First-principles data

Task: estimate the SevenNet-0 (machine-learned potential) result for TaNbP2 [Imm2, no. 44] (+1.2% (010) biaxial strain) (remark: without LO-TO splitting).
Answer: highest-frequency Γ mode without LO–TO splitting 312 cm-1

Q: What does Stillinger-Weber (force field) give for Zn3S2Te [I-4m2, no. 119] (remark: without LO-TO splitting)?
A: The highest-frequency Γ mode without LO–TO splitting is 442 cm-1.

Q: What does DFT (PBEsol) give for AlGa2P3 [I-4m2] (+3% biaxial strain in the (001) plane) (remark: without LO-TO splitting)?
A: The highest-frequency Γ mode without LO–TO splitting is 422 cm-1.

Q: What does DFT (PBE) give for GeSi2 [I-4m2] (+2% uniaxial strain along [001], other dimensions held) (remark: without LO-TO splitting)?
A: The highest-frequency Γ mode without LO–TO splitting is 460 cm-1.

Q: What does PET-OMat-S (machine-learned potential) give for titanium(III) nitride (lattice parameters set to HfN values) (remark: without LO-TO splitting)?
A: The highest-frequency Γ mode without LO–TO splitting is 305 cm-1.

Task: estimate the GFN1-xTB (tight binding) result for ZrGeSi4N8 [Pm] (remark: without LO-TO splitting).
Answer: highest-frequency Γ mode without LO–TO splitting 996 cm-1

Q: What does MACE-MPA-0 (machine-learned potential) give for YPdInO4 [I4mm, no. 107] (remark: without LO-TO splitting)?
A: The highest-frequency Γ mode without LO–TO splitting is 651 cm-1.

Task: estimate the rev-vdW-DF2 result for HfSSe [P3m1] (remark: without LO-TO splitting).
Answer: highest-frequency Γ mode without LO–TO splitting 301 cm-1

Q: What does MACE-MPA-0 (machine-learned potential) give for ScLuO3 [P3m1, no. 156] (remark: without LO-TO splitting)?
A: The highest-frequency Γ mode without LO–TO splitting is 519 cm-1.

Task: estimate the DFT (PBE) result for titanium(IV) oxide [P42/nmc, no. 137] (lattice parameters set to ZrO2 values) (remark: without LO-TO splitting).
Answer: highest-frequency Γ mode without LO–TO splitting 547 cm-1
Experimentally, unstrained TiO2 (rutile, P42/mnm) has a highest zone-centre phonon of 826 cm⁻¹ (Raman-active B2g mode).

Q: What does PET-MAD-S 1.6+D3(BJ) (machine-learned potential) give for TaSbO5 [Pm, no. 6] (remark: without LO-TO splitting)?
A: The highest-frequency Γ mode without LO–TO splitting is 894 cm-1.

Task: estimate the DFT (PBE) result for a sheet of In2SeS (+1% biaxial strain in its plane) (remark: without LO-TO splitting).
Answer: highest-frequency Γ mode without LO–TO splitting 256 cm-1

Q: What does DFT (PBEsol) give for NbMo [Cmmm] (-3% biaxial strain in the (001) plane) (remark: doubtful: differences from other cells or methods may come from unequal k-meshes, smearings or other settings; without LO-TO splitting)?
A: The highest-frequency Γ mode without LO–TO splitting is 257 cm-1.

Q: What does PET-OMat-S+D3(BJ) (machine-learned potential) give for K2CuCl4 [P4/mmm, no. 123] (remark: not the ground state; without LO-TO splitting)?
A: The highest-frequency Γ mode without LO–TO splitting is 293 cm-1.

Q: What does PET-OMat-S (machine-learned potential) give for InAlN2 [P3m1, no. 156] (P = 1.5 GPa) (remark: without LO-TO splitting)?
A: The highest-frequency Γ mode without LO–TO splitting is 704 cm-1.

Task: estimate the PET-OMAD-S (machine-learned potential) result for RhIrO4 [Cmmm, no. 65] (P = 12 GPa) (remark: without LO-TO splitting).
Answer: highest-frequency Γ mode without LO–TO splitting 804 cm-1